Simulation summary

Task: estimate the DFT (PBEsol) result for Li2Ge2AsP [Pm] (remark: doubtful: the cell and its end members may not have kept one structure).
Answer: energy relative to the composition-weighted average of LiGeP and LiGeAs in their R3m forms 2.884 meV/atom